## (100)-oriented ordered Mg0.5Zn0.5F2 surface (space group #65), 13.4 Å thick
DFT (PBE) results
ionization potential: 9.0 eV

## (001)-oriented SnZnSi2O6 surface (space group #15), 7.7 Å thick
r2SCAN meta-GGA results
ionization potential: 6.5 eV

## ordered Sn0.25Ge0.75S0.5Se1.5, 2D form
PBEsol+D3 results
remark: doubtful
ionization potential: 5.5 eV

## (110)-oriented zinc-blende Si0.5Ge0.5 surface, 9.9 Å slab, dangling bonds saturated with H
DFT (PBE) results
ionization potential: 4.6 eV